{"formula": "monoclinic Si5C", "sg": "C2/m", "case": "point defect As_Si (site 1 of 5), sublattice concentration 1/20", "xc": "PBE", "lattice parameter c [Å]": 6.422, "average of the 4 shortest interatomic distances from the doping site [Å]": 2.390}